DFT results

- the gas-phase dissociative electron attachment e⁻ + AlMe(NCO) → Al(NCO) + CH3⁻: ωB97M-V//ωB97X-D3(BJ) (remark: not checked against measurements) thermodynamic threshold energy at 0 K 1.34 eV
- clean copper (111) surface, reaction [C5H4N]* + Hf(NEtMe)4 → NEtMe* + [C5H4N]Hf(NEtMe)3* (Hf(NEtMe)4 = tetrakis(ethylmethylamido)hafnium) at a full inhibitor layer of pyridine (bound by pyridine → C5H4N* + ½ H2; 4.7 per nm²), less one molecule per cell,, 1.48 nm² cell: r2SCAN+rVV10 (remark: not checked against measurements; a surface atom is drawn up, over an unknown barrier; from a constrained structure, not a true saddle) apparent barrier (transition state vs. separated reactants) 2.03 eV, transition-state energy relative to the adsorbed state 3.17 eV
- one Ru atom on unsupported perfect graphene, at the transition state for passing through: r2SCAN+rVV10 absolute out-of-plane displacement from the sheet mid-plane 0.01 Å, Bader partial charge of ruthenium 0.89 e, atomic moment of ruthenium by Hirshfeld analysis 0.60 Bohr magnetons, net spin moment 2 Bohr magnetons, distance of closest approach between Ru and C atoms 1.92 Å, sheet deformation energy 13.89 eV
- amorphous Ga-Zn-O with Ga:Zn = 1:5, O atom (bonded to 4 Zn; to 5 Zn without the defect; 3.94 Å from the defect) at an O vacancy holding one H (charge -1; as H on metal; the missing O was bonded to 4 Zn; nearest metals Zn at 1.8 Å, Zn at 1.8 Å, Zn at 2.2 Å, Zn at 2.7 Å and Zn at 3.3 Å): HSE06 on r2SCAN geometries (remark: such values missed their lab check; a learned potential made the glass; metals trap two of the electrons, and in HSE06 such forms are almost never as stable as charge +1; the sign means little, as η is near 1) NQCC C_Q for ¹⁷O -1.99 MHz